Calculated properties

Ge2 Ir2 K1 in I4/mmm / r2SCAN meta-GGA / formation energy -0.35 eV/atom
Ag28 O9 in P$\bar{4}$2m / r2SCAN meta-GGA / formation energy -0.09 eV/atom
Ga2 K1 in Imma / DFT (PBE) / volume 26.0 Å³/atom
Be1 Cl3 Cs1 in Amm2 / r2SCAN+rVV10 / depth of the polar well 291.5 meV per atom / barrier to reversing the polarisation 291.5 meV per atom